Within GGA-PBEsol, Cu substituting for Cd (site 2 of 2) in BeCd3O4 [Pmn21] (1 in 12) is found to have a computed HOMO-LUMO gap of 0.000 eV.
In_Zn in zinc nitride [Ia3̄] (on 1 of 24 sublattice sites) was studied in r²SCAN, where its computed HOMO-LUMO gap equals 0.000 eV.
Within r²SCAN, As_Ta⁰ (next to 4 As, 1 Nb, 4 P and 2 Ta) in Ta₂Nb₂As₅P₃ [Cm] (calculated in a cell of 36 atoms) is found to have a computed HOMO-LUMO gap of 0.000 eV.
Within HSE06+D3(BJ), V_Al⁰ (next to 1 Ga and 3 Te) in Ga₃AlTeSe₃ [P3m1] (calculated in a cell of 64 atoms) (remark: doubtful: a missing or small moment may come from starting with too little spin, or none) is found to have a computed HOMO-LUMO gap of 0.000 eV, a net magnetic moment of the simulation cell (spin only) of 0.000 μB and a largest local magnetic moment (spin contribution) of 0.000 μB.
N_O (site 2 of 3) in HfTi₃O₈ [Immm] (on 1 of 32 sublattice sites) was studied in GGA-PBEsol, where its computed HOMO-LUMO gap equals 0.720 eV.
Within HSE06+D3(BJ), trivanadium heptoxide [Pmmn] is found to have a computed HOMO-LUMO gap of 1.889 eV and a largest local magnetic moment (spin contribution) of 1.014 μB.
Sr3Sn12P2Se13 [P1] (close pair) was studied in vdW-DF3-opt1, where its computed HOMO-LUMO gap equals 0.000 eV.
Nb_Ti in Ti₃InN [R3̄m] (on 1 of 21 sublattice sites) was studied in AM05, where its computed HOMO-LUMO gap equals 0.000 eV.